With MACE-MPA-0 (machine-learned potential), we obtain for Cu substituting for Cr in CrRh2Sb [I4/mmm] (1 in 8) a substitution energy of -0.26 eV.
With DFT (r2SCAN), we obtain for cobalt incorporated on the iridium sublattice (site 2 of 2) in Ir₃Ru [I4/mmm, tetragonal] (1 in 24) a density of states within about 0.4 eV of the Fermi level of 0.860 states/eV per atom, a spin polarisation near the Fermi level of -1.90 %, a net spin moment of the cell of 2.332 μB and a largest spin moment on one atom of 1.923 μB.
Calculations on Cd substituting for Cu in La4CuZn [P4/mmm] (1 in 4) with hybrid DFT (HSE06) yield a substitution energy of -0.29 eV.
Calculations on Al₂NbTa₂W₃ [C2, monoclinic] with DFT (r2SCAN) yield a mean distance from Ta to its 14 nearest neighbours of 2.951 Å and a mean distance from Nb to its 14 nearest neighbours of 2.953 Å.
With DFT (PBEsol), we obtain for Ca4In2O [I41/amd] a density of states within about 0.4 eV of the Fermi level of 0.334 states/eV per atom.
With DFT (r2SCAN), we obtain for the NOSbTh₂ (100) surface [I-4m2, tetragonal] (12.0 Å film) (remark: doubtful: it includes the strain energy of another functional's geometry) a surface energy of 1.49 J/m².
With DFT (PBEsol), we obtain for the (110) surface of CuI2Br [P21/m] (11.2 Å film) (remark: doubtful: a missing or small moment may come from starting with too little spin, or none) a work function of 6.00 eV.
With DFT (r2SCAN), we obtain for the CuNiSc (110) surface [I4mm, tetragonal] (6.8 Å film) a surface energy of 1.33 J/m².